{"compound": "ZnGa2SnN4", "space_group": "I-4", "system": "point defect H_i", "method": "r²SCAN", "effective volume of one added hydrogen atom [Å³]": 10.3, "M_tot(host cell + one H atom) − M_tot(host cell) [Bohr magnetons]": 0.00}
{"compound": "La3AlO6", "space_group": "Pnma", "system": "(010) surface", "method": "r²SCAN", "γ_surf [J m⁻²]": 0.93}
{"compound": "Ti5N4", "space_group": "P-3m1", "system": "(10-14) surface", "method": "r²SCAN", "γ_surf [J m⁻²]": 1.81}
{"compound": "MnNi2", "space_group": "Immm", "method": "r²SCAN", "bulk modulus B [GPa]": 166}
{"compound": "GaSb3S6", "space_group": "P21/m", "method": "r2SCAN+rVV10", "computed min. direct gap [eV]": 1.29}
{"compound": "body-centered cubic trisilver phosphate", "method": "r²SCAN", "crystal elongation from the Wulff construction": 1, "flatness of the crystal's equilibrium form": 1, "area fraction of the dominant facet family in the Wulff shape [%]": 87, "Wulff-averaged surface energy [J m⁻²]": 0.47, "nanoparticle formation energy (size 5 nm) [eV/atom]": -1.171, "equilibrium crystal shape (ECS) sphericity Ψ": 0.93}
{"compound": "Fe7CrMo12O48", "space_group": "R3", "method": "r2SCAN+U", "remark": "the magnetic order is undecided", "magnetization M [μB/atom]": 0.18}
{"compound": "V4Pd2C3", "space_group": "P-3m1", "method": "DFT-LDA", "volume per atom [Å³/atom]": 10.4}
{"compound": "PbBi2O4", "space_group": "C2", "method": "vdW-DF-cx", "volume per atom [Å³/atom]": 17.4}
{"compound": "KIn3As2Se2", "space_group": "I-4m2", "method": "r2SCAN+rVV10", "volume per atom [Å³/atom]": 28.9}
{"compound": "zinc nitride fluoride (Zn2NF)", "space_group": "Pna21", "method": "HSE", "formation energy per atom [eV/atom]": -0.91}
{"compound": "ordered Sr2Ge0.5Si0.5", "space_group": "P4/mmm", "method": "r²SCAN", "modulus of rigidity (G) [GPa]": 20, "elastic modulus (E) [GPa]": 48}
{"compound": "Nd2MgGe2", "space_group": "P4/mbm", "method": "r²SCAN", "remark": "4f levels left out", "computed band-gap energy [eV]": 0.00}
{"compound": "Ta3O6N", "space_group": "Cc", "method": "r2SCAN+rVV10", "bulk modulus B [GPa]": 183}
{"compound": "Zn2Fe3RhO8", "space_group": "R-3m", "system": "gap: HSE06, wavelength: 589, thickness: 500", "method": "r2SCAN+U", "computed Kane energy at the minimum direct band gap [eV]": 0.08}
{"compound": "Ac2ScGaO6", "space_group": "P21/c", "method": "r²SCAN", "D_calc [g/cm^3]": 8.44, "decomposition energy ΔEd (compound minus competing phases) [meV per atom]": -3, "cohesive energy of the solid [eV/atom]": 6.47}
{"compound": "RhPd5", "space_group": "P-3m1", "system": "(01-11) surface", "method": "r²SCAN", "γ_surf [J m⁻²]": 1.73}
{"compound": "NaGaH3", "space_group": "P21/c", "system": "point defect Vac_Ga⁰, at the Ga-rich extreme", "method": "r²SCAN", "defect formation energy [eV]": 1.94}
{"compound": "LiRuO3", "space_group": "C2/c", "method": "HSE", "computed min. direct gap [eV]": 2.44}
{"compound": "PdAlF6", "space_group": "P-1", "method": "r²SCAN", "bulk modulus B [GPa]": 48}
{"compound": "Zr4Mn3Fe2Ni2Ru", "space_group": "Amm2", "method": "r²SCAN", "volume per atom [Å³/atom]": 15.6}
{"compound": "BaMg5Ge3", "space_group": "Pnma", "method": "mBJ", "computed TB-mBJ direct–fundamental bandgap difference ΔEg [eV]": 0.00}
{"compound": "Cs3Pd2", "space_group": "R-3", "method": "r²SCAN", "volume per atom [Å³/atom]": 44.2}
{"compound": "HgSb2O6", "space_group": "P-31m", "method": "r2SCAN+rVV10", "bulk modulus B [GPa]": 129}